HSE06 + SOC run on interface of Ge₀.₉₆₈₇₅Si₀.₀₃₁₂₅ with ZnTe₀.₁₈₇₅Se₀.₈₁₂₅ (substrate: Ge(110)) (remark: this method failed a lab check: barrier for electrons) finished: electron barrier from the first layer into the second = 0.136 eV